Computed values

| Compound | Space group | Case | Functional | Remark | Spin density integrated over the atom's Voronoi cell [electrons] |
|---|---|---|---|---|---|
| 4H-SiC | P63mc | interstitial Ag, 4H polytype, charge 0, spin 1/2, about Cs symmetry, nucleus: Si with 4 C at 1.87 to 1.90 Å and 1 Si at 2.55 Å, 2.55 Å from the atom with the most spin, mean of 2 alike | DD-PBE0 on HSE06 geometries | this charge is never the stable one | 0.038 |
| monoclinic HfO2 | P21/c | Ti on Hf's site next to Zr on Hf's site, charge -2, spin 1, about C1 symmetry, nucleus: Ti with 7 O at 2.14 to 2.34 Å, part of the defect and with the most spin | r2SCAN on HSE06 geometries | - | 1.511 |